Relaxed structures from a DFT study of one Re atom on free-standing monolayer 1H-MoTe2 with O in place of one Te of the upper face

They can include metastable forms and reference structures, such as a clean host or a free molecule. Learned potentials proposed many of the starting structures, and made any amorphous part.

A slab (Mo21OReTe41, net moment 3 μB), relaxed in r2SCAN+rVV10:
64
Lattice="15.928 3.0653 0 -10.6187 12.2614 0 0 0 18" pbc="T T F"
Te -10.51 12.145 6.964
Te -6.934 12.133 7.165
Te 7.248 12.108 7.165
Te -0.148 12.203 7.249
Te 5.218 3.042 7.342
Te -1.863 3.148 7.331
Te 10.54 6.131 7.326
Te -0.017 6.257 7.257
Te -5.245 9.127 7.303
Te 1.651 2.949 7.405
Te 8.771 3.049 7.381
Te 12.273 3.076 7.379
Te -3.542 6.124 7.36
Te 3.474 6.116 7.382
Te 7.005 6.098 7.389
Te 8.844 9.134 7.378
Te -1.79 9.201 7.36
Te 1.759 9.25 7.372
Te 5.27 9.201 7.351
Te -3.574 12.254 7.354
Te 3.547 12.393 7.417
Mo 1.945 0.627 8.993
Mo -0.36 1.69 9.013
Mo 5.745 13.241 8.999
Re 3.66 14.706 9.004
Mo 3.469 4.036 9.144
Mo -0.122 4.36 9.116
Mo -5.303 7.148 9.146
Mo -7.031 10.147 9.077
Mo -3.575 10.209 9.143
Mo 7.062 10.233 9.127
Mo 3.545 10.268 9.143
Mo -5.403 13.24 9.125
Mo 1.44 13.201 9.11
Mo 6.968 4.026 9.166
Mo 10.507 4.167 9.157
Mo 8.803 7.103 9.17
Mo -1.756 7.167 9.153
Mo 1.705 7.182 9.156
Mo 5.247 7.171 9.165
Mo 12.243 7.157 9.152
Mo -0.039 10.262 9.154
Mo -1.812 13.23 9.155
O -10.403 12.093 9.977
Te 1.588 2.849 10.779
Te 12.411 3.117 10.83
Te 3.622 12.507 10.774
Te -1.828 3.033 10.882
Te 8.788 3.043 10.944
Te -3.546 6.122 10.945
Te 3.462 6.097 10.932
Te 7.001 6.097 10.95
Te -5.302 9.162 10.942
Te -1.799 9.207 10.943
Te 5.281 9.239 10.945
Te 8.823 9.177 10.923
Te 1.767 9.262 10.936
Te -3.611 12.255 10.932
Te 5.192 3.01 10.954
Te 10.554 6.132 11
Te -0.025 6.216 11.03
Te -7.092 12.133 10.976
Te -0.11 12.235 11.036
Te 7.174 12.24 10.986

A slab (Mo21OReTe41, net moment 3 μB), relaxed in r2SCAN+rVV10:
64
Lattice="15.928 3.0653 0 -10.6187 12.2614 0 0 0 18" pbc="T T F"
Re 3.284 14.162 6.135
Te 0.026 0.018 7.727
Te 1.795 3.021 8.243
Te -1.763 3.062 8.185
Te 5.32 3.075 8.248
Te 8.834 3.076 8.248
Te 12.381 3.118 8.202
Te -3.536 6.124 8.243
Te 0.01 6.128 8.216
Te 10.592 6.158 8.229
Te -5.301 9.199 8.215
Te -1.768 9.194 8.245
Te 1.769 9.175 8.238
Te 5.311 9.166 8.23
Te 3.574 12.233 8.199
Te -7.1 12.3 8.238
Te -0.02 12.256 8.191
Te 7.073 12.271 8.184
Te 3.541 6.111 8.267
Te 7.076 6.132 8.271
Te 8.837 9.214 8.254
Te -3.552 12.272 8.251
Mo 14.357 3.985 9.853
Mo 1.774 13.29 9.95
Mo 5.314 13.51 9.851
Mo 1.606 0.921 9.983
Mo 5.3 1.05 10.043
Mo 0.002 4.074 9.991
Mo 10.613 4.122 10.028
Mo -1.75 7.137 10.03
Mo 1.757 7.14 10.044
Mo 12.389 7.113 10.013
Mo -5.307 7.17 10.033
Mo -7.088 10.223 9.987
Mo -3.551 10.218 10.033
Mo 0.015 10.239 10.022
Mo 3.559 10.198 10.025
Mo 7.033 10.249 10.019
Mo -1.748 13.285 10.029
Mo 3.555 4.058 10.051
Mo 7.08 4.083 10.062
Mo 5.304 7.158 10.06
Mo 8.849 7.17 10.053
O 0.009 0.006 10.811
Te -1.713 2.931 11.743
Te 12.529 3.086 11.72
Te 3.62 12.374 11.719
Te 6.986 12.39 11.743
Te 1.724 2.966 11.798
Te 8.883 3.064 11.837
Te -3.529 6.104 11.811
Te -0.003 6.086 11.828
Te 3.523 6.108 11.844
Te 10.632 6.137 11.841
Te -5.339 9.217 11.821
Te -1.761 9.198 11.813
Te 1.778 9.209 11.825
Te 5.304 9.218 11.847
Te 8.825 9.247 11.823
Te -7.173 12.267 11.794
Te -3.541 12.267 11.824
Te 0.053 12.29 11.805
Te 5.309 3.058 11.865
Te 7.082 6.138 11.853

A slab (Mo21OReTe41, net moment 3 μB), relaxed in r2SCAN+rVV10:
64
Lattice="15.928 3.0653 0 -10.6187 12.2614 0 0 0 18" pbc="T T F"
Te 5.195 15.225 6.961
Te 12.209 2.957 7.175
Te -5.154 9.105 7.249
Te 3.365 12.146 7.158
Te 5.368 3.102 7.328
Te 1.871 3.154 7.34
Te 0.045 6.234 7.261
Te 5.355 9.25 7.343
Te -0.072 12.201 7.306
Te -1.656 2.943 7.404
Te 8.825 3.061 7.382
Te -3.467 6.074 7.374
Te 10.663 6.124 7.356
Te 3.593 6.172 7.388
Te 7.112 6.174 7.394
Te -1.727 9.168 7.363
Te 1.801 9.182 7.361
Te 8.888 9.227 7.385
Te -3.527 12.228 7.361
Te -6.97 12.262 7.364
Te 7.081 12.391 7.414
Mo 0.355 1.687 9.008
Mo 13.976 3.692 8.991
Re -8.969 11.622 8.993
Mo 4.867 13.244 9
Mo -3.478 4.021 9.146
Mo 10.67 4.056 9.13
Mo 0.129 4.351 9.121
Mo -6.743 10.12 9.11
Mo 0.034 10.214 9.147
Mo 3.57 10.276 9.13
Mo 7.085 10.268 9.148
Mo -1.757 13.237 9.148
Mo 1.71 13.228 9.08
Mo 5.399 1.112 9.151
Mo 3.684 4.111 9.161
Mo 7.083 4.112 9.172
Mo -1.694 7.123 9.158
Mo -5.229 7.161 9.156
Mo 1.767 7.17 9.162
Mo 5.34 7.247 9.171
Mo 8.918 7.162 9.168
Mo -3.509 10.156 9.153
O 5.104 15.167 9.974
Te -1.591 2.841 10.78
Te -7.113 12.306 10.823
Te 7.009 12.507 10.771
Te 1.832 3.029 10.88
Te 8.873 3.056 10.924
Te -3.465 6.063 10.937
Te 10.692 6.097 10.946
Te 3.58 6.16 10.948
Te -1.722 9.176 10.945
Te 1.819 9.215 10.938
Te 8.879 9.248 10.933
Te -3.533 12.233 10.945
Te -0.014 12.235 10.946
Te 12.371 2.958 10.973
Te 5.361 3.087 11.002
Te 0.048 6.192 11.039
Te 7.115 6.176 10.954
Te -5.193 9.138 11.035
Te 5.341 9.291 10.963
Te 3.444 12.278 10.996

A slab (Mo21OReTe41, net moment 3 μB), relaxed in r2SCAN+rVV10:
64
Lattice="15.928 3.0653 0 -10.6187 12.2614 0 0 0 18" pbc="T T F"
Te -6.77 12.087 6.924
Te 7.426 12.1 6.909
Te 15.77 3.138 7.016
Te -4.928 8.995 7.037
Te 5.261 3.102 7.243
Te 8.96 9.129 7.212
Te 5.292 9.239 7.236
Te -3.392 12.2 7.185
Te 12.265 3.049 7.31
Te -1.779 3.061 7.337
Te 8.801 3.061 7.299
Te -3.415 6.038 7.295
Te 0.055 6.096 7.317
Te 7.049 6.147 7.311
Te 10.613 6.109 7.289
Te 3.53 6.153 7.291
Te -1.597 9.156 7.284
Te 0.038 12.264 7.306
Te 1.843 9.219 7.37
Te 3.536 12.364 7.351
Te 1.742 2.977 7.466
Re -8.84 11.225 8.442
Mo -6.627 9.975 8.769
Mo 7.138 10.176 8.927
Mo -5.176 13.248 8.916
Mo -5.194 7.128 9.012
Mo -3.437 10.148 9.011
Mo 14.027 4.043 9.106
Mo 7.025 4.07 9.073
Mo 10.543 4.102 9.112
Mo 3.564 4.159 9.12
Mo -1.691 7.138 9.104
Mo 1.796 7.129 9.134
Mo 12.373 7.102 9.12
Mo 5.272 7.226 9.081
Mo 8.869 7.162 9.07
Mo 0.058 10.255 9.127
Mo 3.623 10.327 9.116
Mo -1.754 13.252 9.079
Mo -0.049 4.128 9.172
Mo 1.709 13.303 9.164
Mo 0.92 1.111 9.34
Mo 4.803 13.74 9.291
O 15.366 3.187 10.353
Te -7.221 12.256 10.408
Te 7.066 12.425 10.459
Te 5.277 2.968 10.836
Te 7.055 6.146 10.842
Te -5.188 9.145 10.84
Te 8.882 9.257 10.795
Te -3.562 12.205 10.816
Te -1.817 3.022 10.938
Te 8.771 3.048 10.881
Te 12.27 3.098 10.946
Te -3.504 6.111 10.874
Te 10.565 6.142 10.913
Te 3.581 6.166 10.935
Te -1.714 9.195 10.886
Te 1.85 9.222 10.889
Te 5.414 9.292 10.856
Te -0.052 12.269 10.948
Te 1.743 3.131 11.001
Te 0.018 6.16 10.961
Te 3.441 12.298 11.091

A slab (Mo21OReTe41, net moment 3 μB), relaxed in r2SCAN+rVV10:
64
Lattice="15.928 3.0653 0 -10.6187 12.2614 0 0 0 18" pbc="T T F"
Te 7.438 11.844 6.832
Te -0.178 0.358 6.861
Te -5.137 9.108 7.123
Te -1.823 3.233 7.167
Te 1.754 3.158 7.156
Te 0.027 6.199 7.245
Te 8.967 9.018 7.234
Te 5.29 9.11 7.245
Te -7.27 12.164 7.19
Te 5.282 3.007 7.254
Te 8.89 3.03 7.319
Te -3.498 6.126 7.27
Te 3.548 6.099 7.278
Te 7.106 6.056 7.306
Te 10.65 6.054 7.305
Te -1.705 9.218 7.288
Te 1.832 9.252 7.316
Te -3.55 12.245 7.278
Te 0.063 12.255 7.277
Te 12.434 3.023 7.406
Te 3.876 12.39 7.554
Re 6.412 13.817 8.229
Mo 1.495 1.176 8.922
Mo -6.93 9.992 8.882
Mo 7.141 10.034 8.949
Mo -0.012 4.136 9.016
Mo 14.242 4.376 9.016
Mo -5.271 7.153 9.029
Mo -3.546 10.181 9.049
Mo -5.414 13.223 9.017
Mo 3.502 4.026 9.052
Mo 7.056 4.002 9.082
Mo -3.533 4.095 9.084
Mo 10.641 4.074 9.136
Mo 5.323 7.092 9.071
Mo 8.904 7.072 9.104
Mo -1.741 7.163 9.067
Mo 1.789 7.156 9.071
Mo 3.622 10.168 9.138
Mo 0.034 10.251 9.107
Mo -1.746 13.238 9.085
Mo 1.771 13.146 9.172
Mo 4.484 14.129 9.695
O -0.15 0.553 10.11
Te 6.917 12.31 10.431
Te -7.327 12.155 10.631
Te 5.244 2.961 10.844
Te 12.562 3.064 10.833
Te 8.882 9.176 10.834
Te -3.622 12.236 10.819
Te 1.699 3.04 10.855
Te 8.847 3.013 10.891
Te -1.741 3.18 10.914
Te 0.02 6.143 10.857
Te 3.542 6.073 10.854
Te 7.084 6.051 10.872
Te 10.66 6.106 10.928
Te -3.534 6.154 10.857
Te 5.398 9.129 10.862
Te -5.319 9.173 10.861
Te -1.766 9.204 10.864
Te 1.793 9.166 10.897
Te -0.04 12.24 10.956
Te 3.457 12.123 11.168

A slab (Mo21OReTe41, net moment 3 μB), relaxed in r2SCAN+rVV10:
64
Lattice="15.928 3.0653 0 -10.6187 12.2614 0 0 0 18" pbc="T T F"
Te 3.203 12.001 6.953
Te 5.218 15.121 7.027
Te 1.799 3.331 7.105
Te 1.657 9.108 7.243
Te 5.307 9.162 7.234
Te -0.127 12.236 7.249
Te -1.71 3.032 7.324
Te 5.328 3.088 7.331
Te 8.883 3.061 7.339
Te 12.505 3.067 7.347
Te -3.548 6.087 7.342
Te 7.134 6.123 7.323
Te 10.673 6.095 7.334
Te -0.065 6.166 7.294
Te 3.567 6.186 7.303
Te -5.25 9.141 7.252
Te -1.834 9.192 7.32
Te 8.874 9.163 7.326
Te 7.13 12.19 7.271
Te -3.605 12.256 7.339
Te -7.156 12.321 7.397
Mo 4.907 12.899 8.718
Mo 3.464 10.128 8.99
Mo 1.733 13.151 8.984
Mo 5.308 1.074 9.144
Mo 1.73 1.605 9.059
Mo -3.489 4.04 9.131
Mo 0.059 4.144 9.092
Mo 3.535 4.143 9.088
Mo 7.098 4.097 9.124
Mo 10.691 4.056 9.117
Mo 14.477 4.057 9.07
Mo 1.728 7.142 9.087
Mo 8.903 7.129 9.128
Mo -5.306 7.158 9.131
Mo -1.808 7.162 9.124
Mo 5.349 7.188 9.085
Mo -6.869 10.072 9.138
Mo -3.595 10.204 9.14
Mo -0.041 10.211 9.074
Mo 7.037 10.178 9.062
Re -9.128 11.361 9.052
Mo -1.808 13.26 9.113
O 0.334 0.495 10.048
Te 12.618 2.98 10.789
Te 3.465 12.184 10.808
Te 6.909 12.336 10.784
Te -1.655 2.998 10.902
Te 5.301 3.113 10.919
Te 8.898 3.054 10.906
Te -3.54 6.088 10.922
Te 7.102 6.146 10.909
Te 10.678 6.08 10.926
Te -0.028 6.163 10.91
Te 3.562 6.192 10.873
Te -1.782 9.211 10.909
Te 1.736 9.183 10.861
Te 5.256 9.221 10.86
Te 8.815 9.204 10.893
Te -7.191 12.301 10.856
Te -3.573 12.268 10.932
Te -0.008 12.255 10.866
Te 1.795 3.29 11.047
Te -5.262 9.134 11.032

A slab (Mo21OReTe41, net moment 3 μB), relaxed in r2SCAN+rVV10:
64
Lattice="15.928 3.0653 0 -10.6187 12.2614 0 0 0 18" pbc="T T F"
Te 0.036 0.151 6.963
Te -1.741 3.255 7.165
Te 1.809 3.288 7.164
Te -5.193 9.096 7.249
Te 10.675 6.063 7.342
Te 0.018 6.22 7.303
Te 5.339 9.129 7.326
Te 3.503 12.139 7.329
Te -0.111 12.182 7.257
Te 5.315 3.029 7.351
Te 8.884 3.015 7.382
Te 12.538 3.021 7.403
Te -3.526 6.103 7.354
Te 7.136 6.084 7.389
Te 3.587 6.156 7.379
Te 8.893 9.137 7.382
Te -1.773 9.175 7.361
Te 1.768 9.195 7.36
Te -7.205 12.199 7.416
Te -3.591 12.224 7.372
Te 7.121 12.157 7.375
Mo 1.58 1.421 8.998
Mo 14.403 4.436 8.99
Re -9.263 11.144 9.001
Mo 4.015 14.17 9.009
Mo -3.465 4.026 9.125
Mo 3.525 4.063 9.127
Mo 10.689 4.051 9.144
Mo 0.028 4.163 9.077
Mo -1.754 7.125 9.143
Mo 1.76 7.16 9.146
Mo -6.851 9.972 9.111
Mo 1.584 13.041 9.115
Mo -5.365 13.263 9.143
Mo 7.085 4.025 9.164
Mo -5.251 7.142 9.155
Mo 5.366 7.14 9.169
Mo 8.949 7.086 9.166
Mo 3.598 10.09 9.151
Mo 7.056 10.085 9.156
Mo -3.568 10.161 9.154
Mo -0.028 10.222 9.153
Mo -1.772 13.212 9.156
O 0.029 0.267 9.975
Te 12.657 3.016 10.777
Te -7.34 12.209 10.773
Te 7.014 12.258 10.829
Te 5.277 3.02 10.945
Te 8.907 3.014 10.932
Te -3.508 6.07 10.933
Te 3.56 6.117 10.923
Te 7.138 6.08 10.949
Te 0.017 6.153 10.942
Te -1.774 9.165 10.942
Te 1.772 9.194 10.945
Te 8.889 9.155 10.943
Te -3.604 12.225 10.935
Te 3.588 12.227 10.881
Te -1.661 3.117 10.976
Te 1.732 3.157 10.986
Te 10.716 6.056 10.954
Te -5.239 9.113 11.037
Te 5.331 9.141 11
Te -0.07 12.197 11.029

A slab (Mo21OReTe41, net moment 3 μB), relaxed in r2SCAN+rVV10:
64
Lattice="15.928 3.0653 0 -10.6187 12.2614 0 0 0 18" pbc="T T F"
Te 1.78 3.413 6.783
Te -0.015 0.015 7.026
Te -6.906 12.16 7.143
Te -1.817 2.995 7.201
Te 5.337 3.046 7.24
Te 8.839 3.083 7.242
Te 12.349 3.053 7.234
Te -0.032 6.152 7.245
Te -0.016 12.239 7.237
Te 3.501 12.239 7.193
Te -3.561 6.128 7.286
Te 3.583 6.175 7.251
Te 7.078 6.182 7.279
Te 10.586 6.164 7.275
Te -5.302 9.177 7.337
Te -1.773 9.179 7.272
Te 1.778 9.204 7.264
Te 5.338 9.269 7.325
Te 8.806 9.271 7.336
Te -3.504 12.224 7.285
Te 7.047 12.454 7.455
Mo 1.903 1.31 8.455
Mo 0.031 3.981 8.912
Mo 3.478 4.019 8.946
Mo 14.194 3.98 8.979
Mo 7.078 4.114 9.045
Mo 10.6 4.096 9.043
Mo 1.774 7.141 9.03
Mo 12.404 7.126 9.047
Mo -1.748 13.299 9.044
Mo 1.754 13.253 9.027
Mo -5.305 7.135 9.122
Mo -1.785 7.14 9.073
Mo 5.319 7.186 9.088
Mo 8.834 7.192 9.095
Mo -3.505 10.18 9.106
Mo -0.003 10.205 9.059
Mo 3.521 10.26 9.077
Mo 7.06 10.314 9.148
Mo -5.278 13.263 9.058
Mo 5.002 13.409 9.089
Mo -6.913 10.301 9.229
Re -9.087 12.148 10.145
O 4.876 15.132 10.173
Te 1.707 2.787 10.709
Te -1.706 2.951 10.762
Te 5.269 3.082 10.795
Te 8.843 3.082 10.845
Te 12.401 3.057 10.807
Te 0.018 6.009 10.771
Te 3.514 6.05 10.799
Te 1.764 9.164 10.848
Te -0.002 12.262 10.842
Te -3.507 6.071 10.883
Te 7.071 6.139 10.877
Te 10.629 6.13 10.851
Te -1.724 9.161 10.888
Te 5.277 9.233 10.892
Te 8.827 9.231 10.917
Te -3.463 12.27 10.851
Te 3.429 12.27 10.934
Te 6.963 12.462 10.889
Te -5.21 9.128 10.965
Te -6.695 12.173 11.217

A slab (Mo21OReTe41, net moment 1 μB), relaxed in r2SCAN+rVV10:
64
Lattice="15.928 3.0653 0 -10.6187 12.2614 0 0 0 18" pbc="T T F"
Te -0.027 0.145 6.96
Te -1.779 3.27 7.159
Te 1.77 3.273 7.176
Te 10.646 6.06 7.345
Te -0.014 6.22 7.307
Te -5.239 9.101 7.262
Te 5.314 9.122 7.329
Te 7.11 12.123 7.342
Te -0.155 12.168 7.251
Te 5.285 3.026 7.357
Te 8.859 3.012 7.386
Te 12.501 2.992 7.415
Te -3.564 6.106 7.363
Te 3.55 6.15 7.383
Te 7.103 6.076 7.395
Te 8.862 9.124 7.388
Te -1.813 9.169 7.364
Te 1.737 9.198 7.362
Te -7.239 12.221 7.403
Te -3.622 12.222 7.375
Te 3.487 12.163 7.363
Mo 1.521 1.375 8.991
Mo 14.349 4.489 9.003
Mo -9.331 11.108 9.004
Re 3.931 14.217 8.991
Mo 3.491 4.056 9.131
Mo -0.015 4.164 9.082
Mo -1.786 7.122 9.148
Mo 12.428 7.091 9.132
Mo 1.727 7.161 9.149
Mo -6.912 9.97 9.122
Mo 1.518 13.035 9.112
Mo -5.395 13.258 9.147
Mo 7.056 4.018 9.17
Mo 10.661 4.054 9.15
Mo -5.291 7.141 9.164
Mo 5.331 7.132 9.174
Mo 8.918 7.075 9.173
Mo 3.576 10.093 9.151
Mo 7.032 10.073 9.162
Mo -3.6 10.162 9.16
Mo -0.068 10.218 9.154
Mo -1.801 13.205 9.158
O -0.032 0.251 9.975
Te 12.639 2.996 10.771
Te -7.361 12.214 10.78
Te 3.599 12.267 10.82
Te 5.246 3.014 10.948
Te 8.881 3.009 10.936
Te -3.545 6.074 10.939
Te 3.522 6.11 10.926
Te -0.013 6.153 10.948
Te -1.809 9.16 10.947
Te 1.744 9.202 10.946
Te -3.634 12.226 10.939
Te 7.019 12.222 10.877
Te -1.704 3.136 11
Te 1.689 3.131 10.974
Te 7.103 6.073 10.955
Te 10.688 6.052 10.965
Te -5.278 9.12 11.04
Te 5.304 9.136 11.003
Te 8.858 9.142 10.95
Te -0.107 12.185 11.036

A slab (Mo21OReTe41, net moment 1 μB), relaxed in r2SCAN+rVV10:
64
Lattice="15.928 3.0653 0 -10.6187 12.2614 0 0 0 18" pbc="T T F"
Te 0.013 0.11 6.938
Te 3.141 12.107 7.057
Te 7.495 12.102 7.059
Te -1.781 3.115 7.28
Te 1.813 3.117 7.281
Te 3.558 6.132 7.329
Te -0.005 6.15 7.335
Te 1.706 9.147 7.33
Te 8.939 9.126 7.338
Te 5.327 9.187 7.317
Te 5.34 3.064 7.387
Te 8.872 3.073 7.401
Te 12.428 3.077 7.373
Te -3.511 6.142 7.352
Te 7.111 6.109 7.356
Te 10.649 6.108 7.371
Te -5.21 9.215 7.41
Te -1.773 9.21 7.38
Te -7.094 12.283 7.378
Te -3.554 12.284 7.41
Te -0.091 12.28 7.417
Re 5.318 13.046 7.989
Mo 1.651 1.09 9.04
Mo 14.298 4.153 9.038
Mo -3.505 4.1 9.146
Mo 0.012 4.082 9.091
Mo 3.543 4.103 9.138
Mo 1.782 7.134 9.134
Mo 5.328 7.144 9.12
Mo 3.496 10.217 9.06
Mo 7.154 10.217 9.064
Mo 5.285 1.033 9.191
Mo 7.103 4.099 9.185
Mo 10.666 4.089 9.182
Mo -5.265 7.133 9.165
Mo 8.877 7.128 9.16
Mo -1.762 7.158 9.166
Mo -7.069 10.204 9.154
Mo -3.496 10.245 9.213
Mo -0.009 10.203 9.175
Mo -1.81 13.314 9.218
Mo 1.776 13.268 9.156
O 0.009 0.383 10.025
Mo 5.32 13.784 10.051
Te 5.323 9.242 10.838
Te -1.713 3.039 10.911
Te 1.749 3.046 10.907
Te 12.556 3.09 10.895
Te 0.022 6.099 10.925
Te 3.561 6.14 10.935
Te 1.8 9.176 10.92
Te 8.857 9.185 10.925
Te -7.227 12.29 10.897
Te 5.298 3.088 10.964
Te 8.885 3.101 10.999
Te -3.51 6.118 10.969
Te 10.662 6.137 10.959
Te 7.082 6.153 10.958
Te -5.293 9.201 10.956
Te -1.742 9.184 10.995
Te -3.578 12.287 11.018
Te -0.004 12.278 10.96
Te 3.452 12.162 11.06
Te 7.185 12.165 11.062

A slab (Mo21OTe41), relaxed in r2SCAN+rVV10:
63
Lattice="15.928 3.0653 0 -10.6187 12.2614 0 0 0 18" pbc="T T F"
Te -0.041 0.265 6.794
Te 1.786 3.304 7.105
Te 7.239 12.052 7.141
Te -5.198 9.127 7.237
Te 5.301 3.046 7.322
Te -1.803 3.143 7.275
Te -3.528 6.123 7.336
Te -0.012 6.242 7.293
Te 8.904 9.109 7.339
Te -7.244 12.208 7.283
Te -3.563 12.252 7.341
Te 8.878 3.04 7.403
Te 12.463 3.019 7.407
Te 7.084 6.109 7.371
Te 10.622 6.073 7.364
Te 3.555 6.187 7.353
Te -1.741 9.247 7.39
Te 5.267 9.209 7.381
Te 1.805 9.287 7.39
Te 0.068 12.284 7.422
Te 3.908 12.46 7.8
Mo -9.442 11.056 8.735
Mo 1.52 1.333 8.865
Mo 14.354 4.139 9.006
Mo 0.022 4.158 9.036
Mo -6.976 9.982 9.023
Mo 3.493 4.071 9.081
Mo 12.379 7.149 9.132
Mo -5.28 7.154 9.131
Mo -1.779 7.162 9.138
Mo 1.748 7.186 9.136
Mo 7.115 10.105 9.119
Mo -3.592 10.216 9.144
Mo -5.395 13.249 9.081
Mo 7.054 4.06 9.155
Mo 10.678 4.073 9.188
Mo 8.868 7.105 9.171
Mo 5.33 7.154 9.168
Mo 0.029 10.245 9.21
Mo -1.799 13.242 9.175
Mo 3.537 10.173 9.279
Mo 1.777 13.278 9.294
O 0.052 0.216 9.812
Te -7.408 12.194 10.643
Te 6.833 12.305 10.724
Te 5.228 3.002 10.893
Te 8.857 3.042 10.949
Te -1.692 3.055 10.858
Te 1.695 3.081 10.891
Te 12.6 3.123 10.935
Te -3.53 6.115 10.938
Te -0.013 6.132 10.913
Te 3.518 6.104 10.905
Te -1.801 9.206 10.941
Te 8.884 9.181 10.947
Te -3.654 12.258 10.928
Te 7.081 6.088 10.965
Te 10.654 6.11 10.971
Te -5.335 9.167 10.973
Te 1.739 9.155 11.025
Te 5.345 9.169 10.998
Te -0.043 12.266 11.034
Te 3.402 12.152 11.206
